Computed values

## interstitial N solute at the Σ5 symmetric tilt grain boundary with boundary plane (210) and tilt axis [001] in L1_2-structured Al3Sc, GB solute coverage = 0.89 atoms nm⁻²
r2SCAN results
remark: not checked against measurements
most-stable-site segregation energy, bulk Al3Sc same-site reference, negative when bound: -0.75 eV

## interstitial oxygen in amorphous gallium zinc oxide (Ga:Zn = 1:2), at a site where it rests at charge 0 as a peroxide ion, with O bonded to Zn at 1.97 Å, Ga at 2.21 Å, Zn at 2.24 Å, and O bonded to Zn at 1.93 Å, Zn at 2.00 Å, Fermi level at the conduction band minimum, against ½O2
HSE06 results
remark: a learned potential made the glass; not checked against measurements, and a related check on crystals missed; one site in one model; includes a lasting rearrangement of the glass
formation energy in charge state -2: -1.30 eV

## TMA adsorbed on Si(100)-(2×1) with one Cl on each dimer atom, coverage 0.85 per nm², reacted: split into AlC2H6Cl (with Cl from the surface, unbound) and CH3 (on Si), 1 Al-C bond opened
HSE06-D3//r2SCAN+rVV10 results
remark: not checked against measurements; counts from the monomer, though the vapour can be largely dimers; other products may be lower
reactive chemisorption energy, gas-phase reference (negative = exothermic): -1.46 eV

## θ-aluminum oxide, Al monovacancy (VAl), charge 0, spin 3/2, on the Al site with 4 O at a mean 1.77 Å, about C2 symmetry, nucleus: O with 3 Al at 1.75 to 1.85 Å, 2.7 Å from the atom with the most spin, mean of 2 alike
DD-PBE0 on HSE06 geometries results
remark: the ground state is unsure
isotropic hyperfine interaction with the oxygen-17 nucleus: -1.68 MHz
¹⁷O axial hyperfine parameter b with A∥ = a + 2b: -1.05 MHz
¹⁷O quadrupolar coupling constant C_Q: 3.72 MHz
N↑ − N↓ in the atom's Voronoi cell: 0.017 electrons

## TiO2 in the anatase structure with Ti-site substitution of 4 Si per 8 f.u., SG P2221, 1 SQS cell, unstressed
r2SCAN+rVV10 results
remark: not checked against measurements
calculated band gap: 2.19 eV

## bare tungsten(110), reaction [C5H4N]* + HfI4 → I* + [C5H4N]HfI3* at a full inhibitor layer of pyridine (bound by pyridine → C5H4N* + ½ H2; 4.7 per nm²), less one molecule per cell,, 1.48 nm² periodic slab, gas held at 10 Pa
transition-state theory on r2SCAN+rVV10 results
remark: not checked against measurements; from a constrained structure, not a true saddle; the top may be a constrained point on the way into the layer; with estimated vibrations
lg(A/s⁻¹) for the forward reaction of the adsorbed reactant, T = 250 °C: 13.1
log10[k(250 °C)/s⁻¹] for the adsorbed precursor state reacting: 4.4

## the gas-phase reaction LaCl3(NHMe2) → LaCl3 + HNMe2
a collision-limit estimate on CCSD(T)//PBE0-D3(BJ) results
remark: not checked against measurements
log₁₀ of the upper-bound high-pressure-limit rate coefficient in s⁻¹ at 200 °C: 2.8
log₁₀ of the upper-bound high-pressure-limit rate coefficient in s⁻¹ at 300 °C: 5.6
log₁₀ of the upper-bound high-pressure-limit rate coefficient in s⁻¹ at 400 °C: 7.5

## Pca2₁ HfO2, stress-free, uniform polarization reversal with the polar and spacer layers swapping roles
LDA results
remark: not checked against measurements
half the switched polarization along c: 56.9 μC/cm²

## amorphous In-Ga-Zn-O (In:Ga:Zn = 2:1:1), O atom (neighbours Ga at 2.04 Å (which has 5 O), In at 2.16 Å (4 O), In at 2.17 Å (7 O), In at 2.32 Å (6 O); 2.62 Å from the defect) at an O vacancy (charge +1; the missing O was bonded to 3 In and 1 Zn; nearest metals In at 1.9 Å, Zn at 2.2 Å, In at 2.3 Å, In at 2.4 Å and Ga at 3.3 Å)
HSE06 on r2SCAN geometries results
remark: a learned potential made the glass; this form is never the stable one in HSE06
s-orbital spin population in the atom's PAW sphere: 0.010 electrons
p spin population ρ_p inside the atom's PAW sphere: 0.093 electrons

## Ru (ruthenium) (#194), Zn_Ru at the unstable stacking fault along the 1/3[1-100] slip path on (0001)
PBEsol on r2SCAN geometries results
remark: not checked against measurements; the reference site may not be converged
E_seg at the site nearest the fault plane, negative for binding: -0.596 eV

## 4H-silicon carbide (#186), B at the C position (BC), 4H polytype, charge 0, spin 1/2, on the quasi-cubic site of C, about C1 symmetry, nucleus: Si with 3 C at 1.87 to 1.90 Å and 1 B at 1.99 Å, 1.99 Å from the atom with the most spin
HSE06 results
remark: the isotropic part lacks core polarization
smallest-magnitude principal value of the ²⁹Si hyperfine tensor: -4.18 MHz
intermediate-magnitude principal value of the ²⁹Si hyperfine tensor: -6.10 MHz
largest-magnitude principal value of the ²⁹Si hyperfine tensor: -65.7 MHz

## fluorinated β-Ga2O3(010) with 11.6 F/nm², reaction Ga(NMe2)2* + F* + Ga(NMe2)3(g) → Ga(NMe2)3* + GaF(NMe2)2(g) at a top Ga atom (originally bonded to 3 F and 2 O), simulation cell with a 1.37 nm² cross-section parallel to the surface
RPBE//r2SCAN+rVV10 results
remark: not checked against measurements; a state may be metastable; the surface is metastable, as it has a lower form
energy of reaction for ligand uptake: -0.43 eV